## MoSeTe (space group P-3m1, trigonal), Sb substitutional on Se, sublattice concentration 1/8
DFT (r2SCAN) results
remark: doubtful: it includes the strain energy of another functional's geometry
energy of substitution: 1.8 eV

## AlScGa4N6 (space group Cm, monoclinic), S substitutional on N (site 2 of 6), sublattice concentration 1/18
MACE-MPA-0 (machine-learned potential) results
energy of substitution: 1.7 eV

## Ga3V3N8 (space group P-6), C substituting for N (next to 3 V), 1 in 16
DFT (PBEsol) results
energy of substitution: 3.2 eV

## TiRu3O8 (space group Cmmm), Cl substituting for O (site 3 of 3), 1 in 16
DFT (PBEsol) results
energy of substitution: 2.4 eV

## NaCl-type tin arsenide, P substitutional on As, sublattice concentration 1/16
DFT (PBE) results
energy of substitution: 0.1 eV

## Ti8CN3 (space group Cmmm), S substituting for N (site 2 of 2), 1 in 6
DFT (PBEsol) results
energy of substitution: 2.1 eV

## BaPtSb (space group P-6m2), Cu substituting for Pt, 1 in 8
MACE-MPA-0 (machine-learned potential) results
energy of substitution: 0.8 eV

## KMn2As2 (space group I4/mmm), Al substituting for Mn, 1 in 10
PET-OMat-S (machine-learned potential) results
energy of substitution: 0.1 eV